{"formula": "Mn6Ge2CN", "sg": "P-4m2", "xc": "DFT-r2SCAN", "relative change in magnetic moment per unit volumetric strain, (dM/M)/(dV/V)": 0.80, "hydrostatic bulk modulus [GPa]": 104}
{"formula": "Sc2MnNi3", "sg": "P63/mmc", "xc": "DFT-r2SCAN", "relative change in magnetic moment per unit volumetric strain, (dM/M)/(dV/V)": 0.90, "hydrostatic bulk modulus [GPa]": 129}
{"formula": "ScHf2Ga2", "sg": "P4/mbm", "xc": "DFT-r2SCAN", "relative change in magnetic moment per unit volumetric strain, (dM/M)/(dV/V)": 0.81, "hydrostatic bulk modulus [GPa]": 115}
{"formula": "MnNb4S8", "sg": "P6_3/mmc", "xc": "DFT-r2SCAN", "relative change in magnetic moment per unit volumetric strain, (dM/M)/(dV/V)": 0.71, "hydrostatic bulk modulus [GPa]": 58.9}
{"formula": "La2Sc2Ge2N", "sg": "I4/mmm", "xc": "DFT-r2SCAN", "relative change in magnetic moment per unit volumetric strain, (dM/M)/(dV/V)": 0.78, "hydrostatic bulk modulus [GPa]": 82.6}
{"formula": "La4In3Ge", "sg": "Pmm2", "xc": "DFT-r2SCAN", "relative change in magnetic moment per unit volumetric strain, (dM/M)/(dV/V)": -0.19, "hydrostatic bulk modulus [GPa]": 52.4}
{"formula": "FeTi3S6", "sg": "P-31c", "xc": "DFT-r2SCAN", "relative change in magnetic moment per unit volumetric strain, (dM/M)/(dV/V)": 0.25, "hydrostatic bulk modulus [GPa]": 71.2}
{"formula": "GdZn2", "sg": "Imma", "xc": "DFT-r2SCAN", "relative change in magnetic moment per unit volumetric strain, (dM/M)/(dV/V)": 0.12, "hydrostatic bulk modulus [GPa]": 65.2}